First-principles data

| compound | system | functional | remark | result |
|---|---|---|---|---|
| bare Cu(111) surface | surface Cu atom (bonded to 9 Cu, and to N of the adsorbate; 0.2 Å above the adsorbate-free surface's top heavy atom; one of 3 alike) beside reacted Sn(NMe2)4 (split into C6H18N3Sn (on Cu) and C2H6N (on Cu)), at a coverage of 0.67/nm² | r²SCAN on r²SCAN+rVV10 geometries | other products may be lower | net Bader charge of the copper atom in the ground state 0.18 e; Q<sub>Bader</sub> of Cu (final state, incl. core-hole charge) 0.67 e; peak-to-peak variation of the initial-state copper 2p3/2 shift among like atoms 0.07 eV |
| clean Cu<sub>2</sub>O(111) slab | surface Cu atom (bonded to O, and to Cl of the adsorbate; 0.7 Å below the adsorbate-free surface's top heavy atom) beside reacted SiHCl3 (split into Cl2HSi (on Cu and O) and Cl (on Cu)), at a coverage of 0.81/nm² | r²SCAN on r²SCAN+rVV10 geometries | another termination may be more stable; the surface is metastable, as it has a lower form; includes a rearrangement of the slab; other products may be lower | net Bader charge of the copper atom in the ground state 0.50 e; Q<sub>Bader</sub> of Cu (final state, incl. core-hole charge) 1.04 e |